Simulation summary

Formula & Space group & System & Method & Remark & Formation energy [eV/atom] & experimental value \\
\hline
Ni2Ge & P63/mmc & - & PET-OMat-S (machine-learned potential) & - & -0.28 & Ni2Ge (Pnma): formation enthalpy = -111 kJ/mol \\
Bi1 Ge1 Sb1 Se4 & - & 2D slab & PBEsol & - & -0.25 & - \\
KRe2S6 & Fd-3m & - & PW91 & doubtful: it includes the strain energy of another functional's geometry & -0.20 & - \\
orthorhombic SnF2 & - & - & r2SCAN & doubtful: it includes the strain energy of another functional's geometry & -2.40 & SnF2 (C2/c): formation enthalpy = -648.5 kJ/mol (298.15 K) \\
GaAl3N4 & P3m1 & - & WC & doubtful: it includes the strain energy of another functional's geometry & -1.30 & - \\
cubic Ba1 Cd3 Se4 & Pm-3m, cubic & - & PBEsol & doubtful: it includes the strain energy of another functional's geometry & -0.65 & - \\
monoclinic Ni3 Pt1 Si2 Sn2 & Pm, monoclinic & - & r2SCAN & doubtful: it includes the strain energy of another functional's geometry & -0.37 & - \\
Se5 Sn2 Te3 Zr2 & - & 2D slab & PET-OMat-S (machine-learned potential) & - & -0.67 & - \\
tetragonal Ca1 Cu2 Pb1 Se4 & P4/mmm, tetragonal & - & MACE-MPA-0 (machine-learned potential) & - & -0.56 & - \\
tetragonal O6 Pb2 Sn1 Ti1 & P4/mmm, tetragonal & - & PBEsol & - & -1.92 & - \\
orthorhombic As2 In3 P1 & Imm2, orthorhombic & - & PBE & - & -0.24 & - \\
HfFeB & P-62m & - & MACE-MPA-0 (machine-learned potential) & - & -0.62 & - \\
cubic N4 Nb1 Ti3 & Pm-3m, cubic & - & vdW-DF-C09 & - & -2.10 & - \\
monoclinic Ag5 In3 O4 & Pm, monoclinic & - & PBEsol & doubtful: it includes the strain energy of another functional's geometry & -0.29 & - \\
trigonal Au1 In2 Sb2 & P-3m1, trigonal & - & SevenNet-l3i5 (machine-learned potential) & - & 0.08 & - \\
KNaSeO4 & P-3m1 & - & optB88-vdW & doubtful: it includes the strain energy of another functional's geometry & -1.53 & - \\